Simulation summary

We ran DFT-LDA on a (001)-oriented surface of tetragonal zirconium cobalt germanide (ZrCo4Ge6) (#121) (12.8 Å thick layer) and found that its work function is 5.1 eV.
When the (001) surface of BaPt4Al4 (I4/m) (9.2 Å film) is calculated with HSE06 hybrid DFT (remark: doubtful: it includes the strain energy of another functional's geometry), the surface energy is 1.2 J/m².
When a (010)-oriented slab of CaMg2Cu2 intermetallic (thickness ≈ 9 Å, indices referred to the ordered cell) is calculated with HLE17, the work function is 3.7 eV.
We ran r2SCAN meta-GGA on Mn at the Sc position in rhombohedral Sc2IrNi3 intermetallic (#166) (1-in-8 replacement) and found that its density of states within about 0.4 eV of the Fermi level is 0.810 states/eV per atom, its spin polarisation near the Fermi level is -12.19 %, its net spin moment of the cell is 6.393 μB and its largest spin moment on one atom is 4.017 μB.
We ran MS-B86bl on tetragonal Sc4ZrCu5 intermetallic (#123) and found that its density of states within about 0.4 eV of the Fermi level is 0.824 states/eV per atom.
We ran mBEEF on a neutral K monovacancy in hexagonal K2NaBi intermetallic (#194) (32-site supercell, all Δμ = 0 relative to the elemental phases) (remark: doubtful: it includes the strain energy of another functional's geometry) and found that its formation energy is 1.2 eV.
When the (110) surface of CuAl5 (Pmmm) (11.2 Å film) is calculated with mBEEF (remark: doubtful: it includes the strain energy of another functional's geometry), the surface energy is 0.8 J/m².
We ran r2SCAN meta-GGA on a (11-20)-oriented surface of rhombohedral cesium chromium selenide (CsCrSe2) (#166) (7.7 Å thick layer) and found that its largest spin moment on one atom is 3.229 μB.
We ran r2SCAN meta-GGA on the (110) surface of RuNi4Al5 (C2/m) (7.7 Å film) and found that its surface energy is 2.0 J/m².
When tetragonal HfTa5Mo4 intermetallic (#123) is calculated with SevenNet-l3i5 (machine-learned potential), the formation energy is -0.2 eV per atom.
When Pb substituting for Sc (5-fold site) in Sc2Zn2O5 (R3m) (1 in 8) is calculated with HSE06 hybrid DFT, the substitution energy is 9.1 eV.
When a neutral Co monovacancy in rhombohedral cobalt gold antimonide (Co3AuSb12) (#148) (supercell size: 32 atoms) is calculated with r2SCAN+rVV10, the density of states within about 0.4 eV of the Fermi level is 0.368 states/eV per atom.